DFT-r2SCAN run on KZn4(BO3)3 [P2/c], T/K = 300 finished: frequency at 50% cumulative lattice thermal conductivity = 45 cm^-1, frequency at 90% cumulative lattice thermal conductivity = 166 cm^-1